r2SCAN gives intermetallic Y₂Ir (space group #58) a theoretical band gap E_g of 0.00 eV.
r2SCAN gives the intermetallic ScPd₅Sn(112) surface (space group #123) a surface energy γ of 1.45 J m-2.